First-principles data

Boltzmann equation in PET-MAD, on a structure that the potential relaxed and DFT didn't gives Au4Ga3IrO8 (P63/mmc) (temperature: 300, grain: 50) a mean lattice thermal conductivity at 300 K by the Boltzmann equation in a learned potential of 14.90 W/(m K), a lattice thermal conductivity in its best direction at 300 K by the Boltzmann equation in a learned potential of 18.57 W/(m K), a lattice thermal conductivity in its worst direction at 300 K by the Boltzmann equation in a learned potential of 13.07 W/(m K), a ratio of the best direction's lattice thermal conductivity to the worst's at 300 K by the Boltzmann equation in a learned potential of 1.42, a mean lattice thermal conductivity with one isotope of each element at 300 K by the Boltzmann equation in a learned potential of 15.47 W/(m K) and a mean width of the phonons, as a share of their frequency, at 300 K by the Boltzmann equation in a learned potential of 1.46 %.